## PdPtI$_4$ [Pc]
MACE-MPA-0 (machine-learned potential) results
remark: without LO-TO splitting
highest phonon wavenumber at q = 0 (without LO–TO splitting): 188 cm^-1